[r2SCAN + dilute-defect thermodynamics with r2SCAN vibrations] Ni2Al3 in P-3m1, trigonal, aluminum vacancy, site of multiplicity 1 and symmetry -3m. (remark: this method missed its lab check on diffusion in compounds): log10 of the equilibrium concentration per lattice site at 400 °C (stoichiometric crystal) = -22.0, log10 of the equilibrium concentration per lattice site at 400 °C (0.2 at.% excess Al) = -22.7, log10 of the equilibrium concentration per lattice site at 400 °C (0.2 at.% excess Ni) = -20.8